Calculated properties

a mean-field microkinetic model on RPBE//rev-vdW-DF2 (worse than guessing on published processes) run on thermal ALD of NiAl on Al-terminated NiAl(100) from Ni(EtCp)2, then Al(N(CH3)2)3, then H2, doses: 10 Pa for 2 s then 100 Pa for 10 s then 100 Pa for 10 s, with 5 s purges (remark: this model missed its lab check; the model has no sink for the precursor's carbon, so any that stays limits growth; no growth of NiAl, with solid C favoured; that may be false, as this functional puts deposition too far uphill) finished: net Al growth per cycle at 100 °C = 0.00 atoms/nm², net Ni growth per cycle at 100 °C = 0.00 atoms/nm², net Al growth per cycle at 200 °C = 0.00 atoms/nm², net Ni growth per cycle at 200 °C = 0.00 atoms/nm²
a mean-field microkinetic model on r²SCAN+rVV10//rev-vdW-DF2 (worse than guessing on published processes) run on thermal ALD of Ni2Al3 on Al-terminated Ni2Al3(10-11) from Ni(acac)2, then Al(CH3)3, doses: 10 Pa for 2 s then 100 Pa for 10 s, with 5 s purges, acac: acetylacetonate (remark: this model missed its lab check; the precursor already loosens a ligand as it lands; the model has no sink for the precursor's carbon, so any that stays limits growth; no growth of Ni2Al3, with solid C favoured; that may be false, as this functional puts deposition too far uphill; the co-reactant alone keeps depositing its own metal) finished: net Al growth per cycle at 300 °C = 0.23 atoms/nm², net Ni growth per cycle at 300 °C = 0.00 atoms/nm²
a mean-field microkinetic model on rev-vdW-DF2 (worse than guessing on published processes) run on Ru(acac)3/purge/AlH(CH3)2/purge sequence for thermal RuAl ALD on the Al/Ru-terminated RuAl(110) substrate, doses: 10 Pa for 2 s then 100 Pa for 10 s, with 5 s purges, acac: acetylacetonate (remark: this model missed its lab check; the precursor already loosens a ligand as it lands; the model has no sink for the precursor's carbon, so any that stays limits growth; no growth of RuAl, with solid C favoured; that may be false, as this functional puts deposition too far uphill; the co-reactant alone keeps depositing its own metal) finished: net Al growth per cycle at 100 °C = 0.46 atoms/nm², net Ru growth per cycle at 100 °C = 0.00 atoms/nm², net Al growth per cycle at 300 °C = 0.85 atoms/nm², net Ru growth per cycle at 300 °C = 0.00 atoms/nm²
a mean-field microkinetic model on r²SCAN+rVV10//rev-vdW-DF2 (worse than guessing on published processes) run on thermal ALD of ZrAl3 on Al-terminated D023-ZrAl3(110) from Zr(CH3O)(MeCp)2(CH3), then Al(CH3)2Cl, then H2, doses: 10 Pa for 2 s then 100 Pa for 10 s then 100 Pa for 10 s, with 5 s purges (remark: this model missed its lab check; the model has no sink for the precursor's carbon, so any that stays limits growth; the cycles deposit an excess of the co-reactant's metal, with solid C favoured; the co-reactant alone keeps depositing its own metal) finished: net Al growth per cycle at 400 °C = 61 atoms/nm², net Zr growth per cycle at 400 °C = 0.00 atoms/nm²
a mean-field microkinetic model on r²SCAN+rVV10//rev-vdW-DF2 (worse than guessing on published processes) run on thermal ALD of CoAl on Al/Co-terminated CoAl(110) from Co(tmeda)Cl2, then Al(CH3)3, doses: 10 Pa for 2 s then 100 Pa for 10 s, with 5 s purges, tmeda: tetramethylethylenediamine (remark: this model missed its lab check; the model has no sink for the precursor's carbon, so any that stays limits growth; the slab's lower magnetic state isn't used; no growth of CoAl, with solid C favoured; that may be false, as this functional puts deposition too far uphill; the co-reactant alone keeps depositing its own metal) finished: net Al growth per cycle at 300 °C = 0.45 atoms/nm², net Co growth per cycle at 300 °C = 0.00 atoms/nm²
a mean-field microkinetic model on rev-vdW-DF2 (worse than guessing on published processes) run on thermal ALD of CuAl2 on Al-terminated θ-CuAl2(001) from [Cu(iPr-amd)]2, then AlH(CH3)2, doses: 10 Pa for 2 s then 100 Pa for 10 s, with 5 s purges, iPr-amd: N,N'-diisopropylacetamidinate (remark: this model missed its lab check; the precursor already loosens a ligand as it lands; the model has no sink for the precursor's carbon, so any that stays limits growth; saturation is unsure, as dense layers rebuild the surface; the cycles deposit an excess of the co-reactant's metal, with solid AlN favoured; the co-reactant alone keeps depositing its own metal) finished: net Al growth per cycle at 100 °C = 400 atoms/nm², net Cu growth per cycle at 100 °C = 0.045 atoms/nm², net Cu growth per cycle at 200 °C = 0.00 atoms/nm²
a mean-field microkinetic model on r²SCAN+rVV10//rev-vdW-DF2 (worse than guessing on published processes) run on thermal ALD of Al3Ti on Al-terminated Al3Ti(110) from TiCpCl3, then AlH(CH3)2, doses: 10 Pa for 2 s then 100 Pa for 10 s, with 5 s purges (remark: this model missed its lab check; the model has no sink for the precursor's carbon, so any that stays limits growth; the cycles deposit an excess of the co-reactant's metal, with solid C favoured; the co-reactant alone keeps depositing its own metal) finished: net Al growth per cycle at 200 °C = 8.2 atoms/nm², net Al growth per cycle at 300 °C = 1200 atoms/nm²